{"formula": "BN", "sg": "F-43m", "case": "N on B's site, charge +1, spin 1/2, about C3v symmetry", "xc": "r²SCAN on HSE06 geometries", "net spin magnetization summed over all B sites [electrons]": 0.04, "net spin magnetization summed over all N sites [electrons]": 0.96}